At the LAK on r2SCAN geometries level, an O atom (neighbours Zn at 1.85 Å (which has 3 O), Zn at 1.91 Å (4 O), In at 2.17 Å (5 O); 2.7 Å from the defect) with the most spin in its sphere at interstitial H (charge 0; as H on metal; nearest metals Zn at 1.7 Å, Ga at 2.0 Å, Zn at 3.3 Å, Zn at 3.7 Å and In at 3.7 Å) in low-density amorphous InGaZnO$_4$ (4.75 g/cm³) (remark: a learned potential made the glass; the structure isn't a minimum in HSE06; this form is never the stable one in HSE06) shows a spin-up minus spin-down s-electron count in the atomic PAW sphere of 0.006 electrons and a p-projected spin density integrated over the atomic PAW sphere of 0.229 electrons.